Q: What does SevenNet-l3i5 (machine-learned potential) give for ordered InAs₀.₄Sb₀.₆ [Cm]?
A: The Hill shear modulus is 15.19 GPa, the E_VRH is 40.54 GPa, the Poisson's ratio (Hill) is 0.334, the H_V (empirical estimate) is 2.294 GPa, the polycrystalline longitudinal elastic wave velocity v_l is 3.370 km/s and the transverse sound velocity v_t of the polycrystalline aggregate is 1.682 km/s.

Q: What does PET-OMat-S (machine-learned potential) give for Cs3RbSe12 [P1]?
A: The Hill shear modulus is 3.33 GPa, the E_VRH is 8.74 GPa, the maximum zone-centre phonon frequency ω_max of the modelled cell is 255.0 1/cm, the mixing energy relative to CsSe₃ and RbSe₃ in the P1̄ structure is 0.321 meV per atom, the Poisson's ratio (Hill) is 0.311 and the polycrystalline longitudinal elastic wave velocity v_l is 1.765 km/s.

Q: What does EAM (force field) give for Pt3Ni2Au [P4/mmm]?
A: The Hill shear modulus is 43.38 GPa, the E_VRH is 121.5 GPa, the elastic stiffness constant C11 is 300.4 GPa, the elastic stiffness constant C12 is 169.2 GPa, the elastic stiffness constant C13 is 190.3 GPa and the elastic stiffness constant C33 is 196.2 GPa.

Q: What does vdW-DF-cx give for ordered K₀.₅Li₀.₅NbO₃ [R3] (remark: doubtful: the cell is unstable against strain in DFT)?
A: The Hill shear modulus is 54.74 GPa, the E_VRH is 137.8 GPa, the Poisson's ratio (Hill) is 0.258, the polycrystalline longitudinal elastic wave velocity v_l is 6.168 km/s, the transverse sound velocity v_t of the polycrystalline aggregate is 3.520 km/s and the Θ_D (elastic) is 504.2 K.

Q: What does PET-OMat-S (machine-learned potential) give for the Ru-Ni-Al compound Ru₂NiAl₂ [I4mm]?
A: The Hill shear modulus is 84.99 GPa, the E_VRH is 222.2 GPa, the elastic stiffness constant C11 is 254.4 GPa, the elastic stiffness constant C12 is 155.1 GPa, the elastic stiffness constant C13 is 162.6 GPa and the elastic stiffness constant C33 is 261.9 GPa.

Q: What does PET-OMAD-S (machine-learned potential) give for the Rh-Ag compound Rh₄Ag₅ [I4/mmm]?
A: The Hill shear modulus is 47.31 GPa, the E_VRH is 129.1 GPa, the elastic stiffness constant C11 is 259.3 GPa, the elastic stiffness constant C12 is 93.25 GPa, the elastic stiffness constant C13 is 132.9 GPa and the elastic stiffness constant C33 is 192.8 GPa.

Q: What does PET-OMat-S (machine-learned potential) give for Ti2V2C3 [C2/m]?
A: The Hill shear modulus is 148.0 GPa, the E_VRH is 357.6 GPa, the Poisson's ratio (Hill) is 0.208, the polycrystalline longitudinal elastic wave velocity v_l is 8.877 km/s, the transverse sound velocity v_t of the polycrystalline aggregate is 5.387 km/s and the Θ_D (elastic) is 800.0 K.

Q: What does MACE-MPA-0 (machine-learned potential) give for Ti₃CoIr₂Rh₃Al₃ [Imm2] (remark: doubtful: it relaxed to a cell whose proportions differ from the given one's by over 8%)?
A: The Hill shear modulus is 58.41 GPa, the E_VRH is 160.7 GPa, the maximum zone-centre phonon frequency ω_max of the modelled cell is 332.6 1/cm, the mixing energy relative to TiIrRhAl and TiCoRhAl in the I4̄m2 structure is 1.318 meV per atom, the Poisson's ratio (Hill) is 0.376 and the polycrystalline longitudinal elastic wave velocity v_l is 5.519 km/s.

Task: estimate the PET-OMat-S (machine-learned potential) result for Cd₂HgSSeTe [C2].
Answer: Hill shear modulus 14.54 GPa, E_VRH 39.07 GPa, maximum zone-centre phonon frequency ω_max of the modelled cell 243.9 1/cm, mixing energy relative to Cd₃SSeTe and Hg₃SSeTe in the Imm2 structure -6.495 meV per atom, Poisson's ratio (Hill) 0.344 and polycrystalline longitudinal elastic wave velocity v_l 3.202 km/s

Task: estimate the PET-OMat-S (machine-learned potential) result for Cs₅H₄Br [C2/m].
Answer: Hill shear modulus 6.26 GPa, E_VRH 15.25 GPa, Poisson's ratio (Hill) 0.218, polycrystalline longitudinal elastic wave velocity v_l 2.285 km/s, transverse sound velocity v_t of the polycrystalline aggregate 1.372 km/s and Θ_D (elastic) 135.1 K

Task: estimate the MACE-MPA-0 (machine-learned potential) result for ZnAlNO [Pca2₁].
Answer: Hill shear modulus 74.14 GPa, E_VRH 191.9 GPa, Poisson's ratio (Hill) 0.294, polycrystalline longitudinal elastic wave velocity v_l 7.536 km/s, transverse sound velocity v_t of the polycrystalline aggregate 4.071 km/s and Θ_D (elastic) 601.9 K

Q: What does SevenNet-0 (machine-learned potential) give for cesium rubidium copper antimonide (Cs₂Rb₃CuSb₂) [R3m]?
A: The Hill shear modulus is 7.25 GPa, the E_VRH is 19.00 GPa, the maximum zone-centre phonon frequency ω_max of the modelled cell is 231.2 1/cm, the mixing energy relative to Cs₅CuSb₂ and Rb₅CuSb₂ in the R3̄m structure is -10.42 meV per atom, the Poisson's ratio (Hill) is 0.311 and the polycrystalline longitudinal elastic wave velocity v_l is 2.550 km/s.